Computed values

single Ir adatom at a B-type step on Ir(111) with 50% Zn in the edge row, at every other site by transition-state theory on PBEsol with r2SCAN+rVV10's prefactor (remark: the same calculation in r2SCAN+rVV10 missed its lab check on barriers; the adatom is metastable, as it's lower once it enters or rearranges the surface; the added element's arrangement is assumed) -> step-edge diffusion hop rate per path along the lower side of the step at 25 °C 1.9 s⁻¹, step-edge diffusion hop rate per path along the lower side of the step at 100 °C 480 s⁻¹, step-edge diffusion hop rate per path along the lower side of the step at 250 °C 260000 s⁻¹, step-edge diffusion hop rate per path along the lower side of the step at 400 °C 8.7e+06 s⁻¹
homoepitaxial Cu adatom at a close-packed step of Cu(100), Mn solute atoms sitting in every other site of the step edge by transition-state theory on PBEsol (remark: the same calculation in r2SCAN+rVV10 missed its lab check on barriers; the added element's arrangement is assumed) -> step-edge diffusion hop rate per path along the lower side of the step at 25 °C 420000 s⁻¹, step-edge diffusion hop rate per path along the lower side of the step at 100 °C 1e+07 s⁻¹, step-edge diffusion hop rate per path along the lower side of the step at 250 °C 4.1e+08 s⁻¹, step-edge diffusion hop rate per path along the lower side of the step at 400 °C 3.1e+09 s⁻¹
isolated Rh adatom at an Cu-alloyed A-type step edge on Rh(111) (Cu in alternate edge sites) by transition-state theory on RPBE with PBEsol's prefactor (remark: the same calculation in r2SCAN+rVV10 missed its lab check on barriers; the added element's arrangement is assumed) -> step-edge diffusion hop rate per path along the lower side of the step at 25 °C 0.83 s⁻¹, step-edge diffusion hop rate per path along the lower side of the step at 100 °C 310 s⁻¹, step-edge diffusion hop rate per path along the lower side of the step at 250 °C 260000 s⁻¹, step-edge diffusion hop rate per path along the lower side of the step at 400 °C 1.1e+07 s⁻¹